crystal, space group, method, formation energy [eV/atom]
Li2MnF5, C2/c, r²SCAN+U, -3.00
RbAgFeF6, P4/nmm, r²SCAN+U, -2.30